{"compound": "aqueous [Fe(C2H7NO)(OH)(H2O)2]⁺", "system": "distorted trigonal bipyramidal, quintet, ligand bound by 1 alcohol OH and 1 amine N, protonated at coordinated alcohol O; ligand, in any protonation state: ethanolamine", "method": "ωB97M-V/SMD//B3LYP-D4 with no outer waters", "IAO charge on Fe [e]": 1.38, "intrinsic atomic orbital charge on the ethanolamine ligand [e]": 0.21, "average IAO charge per water ligand [e]": 0.08, "sum of IAO atomic charges over the OH ligand [e]": -0.75, "intrinsic atomic orbital (IAO) charge of the most positive hydrogen [e]": 0.436, "spin population on Fe": 3.75}